At the GGA-PBEsol level, LuScMn4C4 (space group F222) shows a mean atomic volume of 10.6 A^3/atom.
According to v2-sregTM, InGa2AlAs4 (space group C2/m) has an average DOS within approximately ±0.4 eV of the Fermi level of 0.364 states/eV per atom.
At the r2SCAN+D3(BJ) level, SnGeSe2S2 (space group P1) shows an average bond length from Sn to its 4 closest atoms of 2.482 Å.
At the SCAN+rVV10 level, a (11-20)-oriented surface of Al2PAs (space group R-3m) (5.4-Å-thick slab) shows an average DOS within approximately ±0.2 eV of the Fermi level of 0.266 states/eV per atom.